| formula | case | theory | remark | WF [eV] |
|---|---|---|---|---|
| Pt5In | (010) slab, about 12 Å thick, with Cu for the outermost Pt | HISS | doubtful | 3.84 |